Q: What does DFT-r2SCAN give for Sc3BS6 (space group Cmc21, orthorhombic)?
A: The hole effective mass along the a axis is 0.46 m₀, the hole mass parallel to the c-axis is 1.0 m₀ and the effective hole mass parallel to b is 2.0 m₀.

Q: What does r²SCAN+rVV10 give for K2GeSe2S (space group P-1, triclinic)?
A: The hole effective mass at 8 degrees from the crystallographic a direction is 2.5 m₀, the effective mass of holes at 7° to the ab-plane normal is 5.1 m₀ and the hole effective mass at 8° from the normal to the ac plane is 8.5 m₀.

Task: estimate the DFT-r2SCAN result for Np2AgK3O9 (space group P-3m1, trigonal).
Answer: mh* (ab plane) 6.2 m₀ and hole mass parallel to the c-axis 3.3 m₀

Q: What does DFT-r2SCAN give for Ti2PbO5 (space group Pmmn, orthorhombic)?
A: The hole mass parallel to the c-axis is 1.4 m₀, the hole effective mass along the a axis is 1.9 m₀ and the effective hole mass parallel to b is 2.6 m₀.

Task: estimate the r²SCAN+U result for ZnCrTi(PO4)3 (space group R3c).
Answer: mh* (ab plane) 6.8 m₀ and hole mass parallel to the c-axis 10 m₀

Q: What does r²SCAN+rVV10 give for AgCs3S2 (space group R-3c, rhombohedral)?
A: The mh* (ab plane) is 2.9 m₀ and the hole mass parallel to the c-axis is 2.7 m₀.

Q: What does r²SCAN+rVV10 give for SnMg2Tl3Cl9 (space group P-3m1, trigonal)?
A: The mh* (ab plane) is 2.1 m₀ and the hole mass parallel to the c-axis is 33 m₀.

Task: estimate the r²SCAN+rVV10 result for C11H10AgN3O3 (space group P2/c).
Answer: hole effective mass along [10−1] 7.7 m₀, effective hole mass parallel to b 9.1 m₀ and hole effective mass at 22° from the a* axis 40 m₀

Q: What does r²SCAN+U give for Mn2LiNa3O6 (space group C2/m, monoclinic)?
A: The effective hole mass parallel to b is 7.1 m₀, the hole effective mass at 5 degrees from the crystallographic a direction is 8.2 m₀ and the effective mass of holes at 5° to the ab-plane normal is 13 m₀.

Q: What does r²SCAN+rVV10 give for VKBrCl6 (space group C2, monoclinic)?
A: The effective mass of holes at 12° to the ab-plane normal is 9.6 m₀, the hole effective mass at 12 degrees from the crystallographic a direction is 13 m₀ and the effective hole mass parallel to b is 28 m₀.

Task: estimate the DFT-r2SCAN result for Rb2WO2F4 (space group C2/m).
Answer: hole effective mass at 4 degrees from the crystallographic a direction 22 m₀, effective mass of holes at 4° to the ab-plane normal 38 m₀ and effective hole mass parallel to b 39 m₀

Q: What does DFT-r2SCAN give for NaSi2O4(OH)·H2O (space group Fdd2, orthorhombic)?
A: The effective hole mass parallel to b is 17 m₀, the hole effective mass along the a axis is 23 m₀ and the hole mass parallel to the c-axis is 47 m₀.

Q: What does r²SCAN+rVV10 give for Rb5Au2OCl (space group Immm)?
A: The hole effective mass along the a axis is 0.44 m₀.

Q: What does r²SCAN+U+rVV10 give for Fe2Cs3Cl9 (space group P63/mmc, hexagonal)?
A: The mh* (ab plane) is 2.2 m₀.

Task: estimate the DFT-r2SCAN result for Zn2P2O7 (space group P-1).
Answer: hole effective mass at 11° from [101] 0.91 m₀, hole effective mass at 16° from [11−1] 1.5 m₀ and hole effective mass at 15° from [1−1−1] 6.7 m₀

Task: estimate the r²SCAN+rVV10 result for AgCaTeBr (space group R-3m, rhombohedral).
Answer: mh* (ab plane) 0.85 m₀